Cd2 Hg3 Mg1 Te6 [P3m1, No. 156]; HSE06 hybrid DFT; calculated band gap 0.64 eV
MgAg2Se4 [I41/a]; TM (remark: doubtful: the average over energy may be far from the value at the Fermi level itself, and can even change the other way); density of states within about 0.4 eV of the Fermi level 0.308 states/eV per atom
PdSi2 [I4/mcm]; DFT-LDA (remark: without LO-TO splitting); highest zone-center phonon 390 cm-1
VPt2 [Cmcm]; DFT (PBEsol); density of states within about 0.2 eV of the Fermi level 0.933 states/eV per atom
orthorhombic copper germanium selenide, +1% biaxial strain in the (001) plane, other dimensions held; r2SCAN meta-GGA; density of states within about 0.2 eV of the Fermi level 0.138 states/eV per atom; energy relative to the unstrained cell 1.959 meV/atom; mean in-plane stress, positive in tension 1.413 GPa
SrCaTi2SnO8 [Cm]; DFT-LDA (remark: doubtful); electron effective mass 2.16 m_e
KAlO2 [I-42d]; MS1; formation energy -2.70 eV/atom [experiment: KAlO2 (Pbca): formation enthalpy -1141 kJ/mol (298 K)]
Mg2 Pd3 Sc1 [P4/mmm, No. 123]; PET-OMAD-S (machine-learned potential); elastic constant C44 52.56 GPa; Poisson's ratio (Hill average) 0.369
LuAlSi2O7 [C2]; BLYP (remark: doubtful); hole mass (harmonic mean over directions) 2.916 m_e
Ag2 Cu3 Ir1 [P-3m1, No. 164]; r2SCAN meta-GGA; density 11.88 g/cm³; mean distance to the nearest neighbour 2.663 Å; lattice constant a 2.724 Å; lattice constant c 13.02 Å; mean distance from the Ir site to its 12 nearest neighbours 2.668 Å
Cu2SnSiO6 [Pmm2], +0.75% shear strain between [100] and [010]; HSE06 hybrid DFT (remark: not the ground state); magnetic moment 0.20 μB/atom
Zr3Sc2Zn [P4/mmm]; BEEF-vdW; density of states within about 0.2 eV of the Fermi level 1.213 states/eV per atom
Cl5 Cs2 Ge1 I1 [I4mm, No. 107], -0.75% biaxial strain in the (110) plane; HISS; calculated band gap 2.53 eV
germanous oxide [Pmn2₁, No. 31]; r2SCAN+rVV10; lowest optical phonon at the zone centre (negative if imaginary) 109.2 cm⁻¹; mean lattice thermal conductivity at 300 K 13.45 W/(m K); mean lattice thermal conductivity at 300 K with a single isotope of each element 13.84 W/(m K)
Ir4 P4 S3 Te1 [R3, No. 146]; DFT (PBEsol); formation energy -0.70 eV/atom
HgSe [P42/mnm]; Stillinger-Weber (force field); highest zone-centre vibration of the computed cell 261.1 cm⁻¹
Fr1 H1 Ni1 [Cmcm, No. 63]; BEEF-vdW (remark: without LO-TO splitting); highest zone-center phonon 1390 cm-1
Br1 Te1 Tl3 [C2/m, No. 12], +3% biaxial strain in the (100) plane, other dimensions held; GW (G₀W₀@HSE06); calculated band gap 1.19 eV
zinc orthosilicate [Cmmm, No. 65]; rigid-ion Morse (force field); lowest optical phonon at the zone centre (negative if imaginary) -253.7 cm⁻¹
C1 Se1 [Pnma, No. 62], at 1.5 GPa; rVV10; volume 22.2 Å³/atom
Sc2 Se1 Te1 [R-3m, No. 166]; HISS; calculated band gap 0.00 eV
ZnHgPb2O6 [R3]; AM05; formation energy -0.79 eV/atom
Br4 Ga1 Hg1 [P-1, No. 2]; GW (G₀W₀@r2SCAN); calculated band gap 4.32 eV
C2 Sn1 V3 [P6₃/mmc, No. 194]; HSE06 hybrid DFT; volume 11.5 Å³/atom